ZrO2 with the monoclinic P21/c structure and dual cation substitution by Ga (6.25%) and V (6.25%), zero stress, one Zr28Ga2V2O64 special quasirandom structure (SQS) | HSE06 | one third of the trace of the static dielectric tensor at fixed strain 21.4 | lowest principal clamped static permittivity ε^S 16.5 | intermediate principal clamped static permittivity ε^S 23.1 | maximum principal value of the clamped static dielectric tensor (constant strain) 24.7
oxidation of the Si–C bond in Si(OSiH3)3-CH3 (a cluster model of a low-k organosilicate dielectric) by aqueous H2SO5, 3 additional explicit water molecules, 1 M preassociated etchant, stepwise oxidation | ωB97M-V/SMD//B3LYP-D4 (remark: this method missed its lab check; probably too high, as this functional overestimates saddles with a long O-O bond) | Gibbs energy of the second transition state relative to the separated reactants (C-O forms, Si-C breaks, O-O breaks and H transfer, 25 °C) 173.3 kJ/mol
SrTiO3 perovskite, (001) film at 0% biaxial strain, space group Cc, pseudocubic axes a ≤ b, single domain at 0 K and fixed strain | r²SCAN+rVV10 with PBEsol's Born charges and ε∞ (remark: this method missed its lab check; functionals disagree on how polar it is; seems to include a switch that may be irreversible; the cell is polar, so this may be a frozen ferroelectric's response; its symmetry isn't settled; r2SCAN+rVV10 missed a lab check of how strain shifts anatase's soft mode; omits the quantum motion that keeps real SrTiO3 non-polar) | induced OOP polarization at 1 MV/cm (dielectrically softer sense) 29.98 μC cm⁻² | dielectric energy storage density under 1 MV/cm perpendicular to the film for the softer field sign 4.91 J/cm³
MoSi2 (No. 139), free-standing (110) nanofilm (thickness 0.68 nm), 3 atomic layers thick, top surface covered by an ordered chlorine overlayer at 5.6 atoms nm⁻², T = 300 K, current ∥ [1-1-1] | PBEsol on rescaled r²SCAN geometries (remark: not checked against measurements) | ballistic conductance per unit width for a Fermi level shift of -0.2 eV 3.65 G₀/nm | ballistic conductance per unit width for a Fermi level shift of -0.1 eV 5.19 G₀/nm | ballistic conductance per unit width for a Fermi level shift of +0.1 eV 4.32 G₀/nm | ballistic conductance per unit width for a Fermi level shift of +0.2 eV 4.04 G₀/nm